When Ba6Mo3O14 (space group P3) is calculated with r2SCAN+U, with HSE06's ε∞, the top of the phonon spectrum at Γ with the LO–TO correction applied is 904 cm-1.
We ran r2SCAN+U, with HSE06's ε∞ on RbNa2CrO4 (space group P21/m) and found that its top of the phonon spectrum at Γ with the LO–TO correction applied is 896 cm-1.
We ran r2SCAN, with HSE06's ε∞ on rhombohedral NiGeO3 (space group R-3, rhombohedral) and found that its top of the phonon spectrum at Γ with the LO–TO correction applied is 729 cm-1.
We ran r2SCAN+U, with HSE06's ε∞ on monoclinic Mo3FeCs4O12 (space group Cc, monoclinic) and found that its top of the phonon spectrum at Γ with the LO–TO correction applied is 955 cm-1.
When tetragonal FeCaO2 (space group P-42_1m, tetragonal) is calculated with r2SCAN, with HSE06's ε∞, the top of the phonon spectrum at Γ with the LO–TO correction applied is 709 cm-1.
When monoclinic NpCdO4 (space group C2/m, monoclinic) is calculated with r2SCAN, with HSE06's ε∞, the top of the phonon spectrum at Γ with the LO–TO correction applied is 720 cm-1 and the static birefringence Δn(0) is 1.298.
When monoclinic Nb2NiMg2O8 (space group C2/c, monoclinic) is calculated with r2SCAN+U, with HSE06's ε∞, the top of the phonon spectrum at Γ with the LO–TO correction applied is 868 cm-1.
When SrLaZnRuO6 (space group Pc) is calculated with r2SCAN, with HSE06's ε∞, the top of the phonon spectrum at Γ with the LO–TO correction applied is 713 cm-1 and the static birefringence Δn(0) is 0.251.
We ran r2SCAN+U, with HSE06's ε∞ on langasite-type TaFe3Sr3Si2O14 and found that its top of the phonon spectrum at Γ with the LO–TO correction applied is 1016 cm-1.
We ran r2SCAN+U, with HSE06's ε∞ on alpha-V2CoO6 (space group C2/m, monoclinic) and found that its top of the phonon spectrum at Γ with the LO–TO correction applied is 987 cm-1.
When Gd7Ti8O26 (space group P1) is calculated with r2SCAN+U, with HSE06's ε∞, the top of the phonon spectrum at Γ with the LO–TO correction applied is 818 cm-1 and the refractive index for light polarised along the slowest principal axis is 2.17.
When rhombohedral FeNi2SbO6 (space group R3, rhombohedral) is calculated with r2SCAN+U, with HSE06's ε∞, the top of the phonon spectrum at Γ with the LO–TO correction applied is 695 cm-1.
We ran r2SCAN+U, with HSE06's ε∞ on orthorhombic FeSrSbO5 (space group Pbam, orthorhombic) and found that its top of the phonon spectrum at Γ with the LO–TO correction applied is 747 cm-1 and its static birefringence Δn(0) is 0.521.
We ran r2SCAN+U, with PBEsol+U's ε∞ on double perovskite In2MnNiO6 and found that its top of the phonon spectrum at Γ with the LO–TO correction applied is 677 cm-1 and its refractive index for light polarised along the slowest principal axis is 2.68.
When monoclinic Mo3Gd2O12 (space group C2/c, monoclinic) is calculated with r2SCAN+U, with HSE06's ε∞, the top of the phonon spectrum at Γ with the LO–TO correction applied is 966 cm-1.
We ran r2SCAN, with HSE06's ε∞ on Na3Nb4O12 (space group P1) and found that its top of the phonon spectrum at Γ with the LO–TO correction applied is 954 cm-1 and its spectral width with ε′ < 0 between 770 and 1250 cm⁻¹ is 20 cm-1.
When rhombohedral CrAl3O6 (space group R3, rhombohedral) is calculated with r2SCAN+U, with HSE06's ε∞, the top of the phonon spectrum at Γ with the LO–TO correction applied is 861 cm-1.
When Zn2Fe3CrO8 (space group R-3m) is calculated with r2SCAN+U, with HSE06's ε∞, the top of the phonon spectrum at Γ with the LO–TO correction applied is 670 cm-1.
When triclinic Cu5O10As2 (space group P-1, triclinic) is calculated with r2SCAN+U, with HSE06's ε∞, the top of the phonon spectrum at Γ with the LO–TO correction applied is 896 cm-1.
We ran r2SCAN+U, with HSE06's ε∞ on V3MoO6 (space group R3) and found that its top of the phonon spectrum at Γ with the LO–TO correction applied is 691 cm-1 and its static birefringence Δn(0) is 0.301.
When triclinic Ga2Fe9O12 (space group P-1, triclinic) is calculated with r2SCAN+U, with HSE06's ε∞, the top of the phonon spectrum at Γ with the LO–TO correction applied is 616 cm-1 and the static birefringence Δn(0) is 0.37.
We ran r2SCAN+U, with HSE06's ε∞ on triclinic V4SrO10 (space group P-1, triclinic) and found that its top of the phonon spectrum at Γ with the LO–TO correction applied is 1036 cm-1 and its refractive index for light polarised along the slowest principal axis is 2.28.
When CoGa2O4 (space group Fd-3m) is calculated with r2SCAN+U, with HSE06's ε∞, the top of the phonon spectrum at Γ with the LO–TO correction applied is 712 cm-1 and the polar coupling factor 1/ε(∞) − 1/ε(0) is 0.167.
We ran r2SCAN+U, with HSE06's ε∞ on trigonal Fe3Ba3SbSi2O14 (space group P321, trigonal) and found that its top of the phonon spectrum at Γ with the LO–TO correction applied is 1011 cm-1 and its refractive index for light polarised along the slowest principal axis is 1.88.